DFT results

Task: estimate the PBEsol on r2SCAN geometries result for the Al knock-on in aluminum trifluoride (AlF₃) (176-atom α-AlF₃ supercell at 0 K, 6-fold F-coordinated recoil atom, v ∥ [-0.73 1 -0.27 0.68], 43° to the nearest bond, b = 0.8 Å for the F atom 3.6 Å ahead, one trajectory, T_recoil = 29.7 eV) (remark: not checked against measurements).
Answer: stored defect energy after relaxation 6.22 eV

Q: What does r²SCAN give for the W knock-on in tungsten(IV) selenide (WSe₂) (2H polytype, 6-fold Se-coordinated, 150-atom supercell at 0 K, r2SCAN+rVV10 lattice constants, recoil ~3° off a bond axis, pointing towards that neighbour, 3° from the nearest bond direction, 131° from the c axis, impact parameter 0.1 Å to the Se atom 2.5 Å ahead, single trajectory at a 17.2 eV recoil) (remark: not checked against measurements)?
A: The stored defect energy after relaxation is 6.74 eV.